Computed values

DFT-PBEsol predicts that the tantalum aluminum carbide Ta2AlC in R3m, No. 160 (cell parameters taken from Ta2InC) has a DOS near EF (about ±0.2 eV) of 0.379 states/eV per atom and a mean magnitude of the group velocity on the Fermi surface of 5.145 10⁵ m/s.

rVV10 predicts that the V-Pd compound VPd7 in I4/mmm, No. 139 (ε_[110] = +2%, uniaxial) has a DOS near EF (about ±0.2 eV) of 1.024 states/eV per atom.